Simulation summary

MgZn2O3 (I4/mmm), -1.5% uniaxial strain along [001] / PET-OMat-S (machine-learned potential) / atomic volume: 10 Å3/atom
LiAg (Pm-3m), on the lattice of MgAg / WC (remark: doubtful) / average Fermi velocity: 9.057 10⁵ m/s